Computed values

Compound	Space group	Method	Result
trigonal lithium lutetium aluminum carbide (Li2LuAlC2)	P3m1, #156	r2SCAN+rVV10	formation energy -0.15 eV/atom
RbLi3Cl4	C2/m	r2SCAN+rVV10	theoretical density 2.21 g/cm³; decomposition energy ΔE_d (compound minus competing phases) 68 meV/atom; cohesive energy (E_coh) 3.47 eV/atom
hexagonal RbCa(CO3)F	P-6m2, #187	DFT-r2SCAN	net spin moment 0.00 μB/atom
tetragonal cesium platinum iodide (Cs2PtI4)	P42/mnm, #136	r2SCAN+rVV10	formation energy -1.06 eV/atom
trigonal LaGaTeO6	P312, #149	DFT-HSE06	calculated smallest direct gap 5.29 eV
V2H	Pn-3m	DFT-r2SCAN	average volume per atom 10.2 A^3/atom
monoclinic CdZn(SCN)4	C2, #5	DFT-r2SCAN	net spin moment 0.00 μB/atom
scheelite-type SrZnF4	-	DFT-r2SCAN	calculated smallest direct gap 5.89 eV
orthorhombic Zr2MoO6F2	Cmm2, #35	r2SCAN+rVV10	minimum optical vibrational frequency 94 1/cm; highest Γ-point phonon frequency including LO–TO splitting 970 1/cm
Tl2MgSiSe4	P4/nbm	r2SCAN+rVV10	calculated bandgap 0.80 eV
LiOsAl2	Fm-3m	anisotropic Eliashberg theory in PBEsol	superconducting transition temperature from anisotropic Eliashberg theory 0.3 K
orthorhombic Cs2TiOF4	Pna21, #33	r2SCAN+rVV10	theoretical density 4.54 g/cm³; decomposition energy ΔE_d (compound minus competing phases) -14 meV/atom; cohesive energy (E_coh) 5.02 eV/atom